DFT results

| formula | symmetry | theory | remark | net magnetization [μB/atom] |
|---|---|---|---|---|
| Ba2InO3F | P4/nmm | r2SCAN | - | 0.00 |
| Hf3Zn3N | Fd-3m | r2SCAN+rVV10 | - | 0.00 |
| Zr6Ga2C | P2_1/c | r2SCAN | the magnetic order is undecided | 0.12 |
| Cu8Ga7WO16 | P1 | r2SCAN | the magnetic order is undecided | 0.07 |
| Ba3Mo2O7 | I4/mmm | r2SCAN | - | 0.00 |
| MgTi3N4 | I4/mmm | r2SCAN+rVV10 | - | 0.00 |
| Mo16Ni31Ir | Fmm2 | PBEsol | - | 0.00 |
| Mg7In2 | C2/m | r2SCAN | - | 0.00 |
| PtCd7Si8As4P12 | P1 | r2SCANh | - | 0.00 |
| GaAl3P4 | P-43m | HSE06 | - | 0.00 |
| NaGeSbTe3 | P3m1 | r2SCAN | - | 0.00 |
| Ba2Pt5Ge3 | Ibam | r2SCAN | - | 0.00 |
| La4P2I3 | P-3m1 | r2SCAN+D4 | - | 0.00 |
| HgZn8Fe3(PO4)8 | P-1 | r2SCANh | the magnetic order is undecided | 0.23 |
| LaNiCd | P-62m | r2SCAN | - | 0.00 |
| wolframite-type InVO4 | P2/c | r2SCAN+rVV10 | - | 0.00 |
| Ca8HfTi15O40 | Cm | r2SCANh | - | 0.00 |
| LiZr3Te6 | P-3m1 | r2SCAN | - | 0.00 |
| CdInCrS4 | Imma | r2SCAN+rVV10 | - | 0.00 |
| KLaSe2 | R-3m | r2SCAN | - | 0.00 |
| Ca2PdIn3 | Cm | r2SCAN | - | 0.00 |
| Sr3Ni6Sb4P2 | Immm | r2SCAN | - | 0.00 |
| V25O32 | P1 | r2SCAN+U | - | 0.00 |
| La4WSi5O18 | P1 | r2SCAN | - | 0.07 |
| RaIr2O6 | P-31m | r2SCAN | - | 0.00 |
| Nd3NS3 | Pnma | HSE06 | 4f moments left out | 0.00 |
| Zr10MnBi5 | I422 | r2SCAN | - | 0.00 |
| tetragonal Sr8Fe8O23 | - | r2SCAN+U | the magnetic order is undecided | 0.67 |
| Ni3Zn22 | C2/m | r2SCAN | - | 0.00 |
| ScSbO4 | P2/c | r2SCAN | - | 0.00 |
| Hf4Zr2C5 | C2/m | r2SCAN | - | 0.00 |
| ErPtGa | Pnma | r2SCAN | 4f moments left out | 0.00 |